Computed values

Within r2SCAN+rVV10, C18H15AlCl3P [No. 2] is found to have a band centre from the valence band top (filled shells, Cl 3p) of -1.89 eV.